According to SevenNet-l3i5 (machine-learned potential), GaPV₂O₈ (space group No. 12) has a Voigt–Reuss–Hill shear modulus of 30.27 GPa, a VRH-averaged elastic modulus E of 81.61 GPa, a Poisson's ratio (Hill) of 0.348, a polycrystalline longitudinal sound velocity of 5.663 km/s, a speed of sound (shear waves, polycrystal) of 2.733 km/s and a Debye temperature (elastic) of 407.7 K.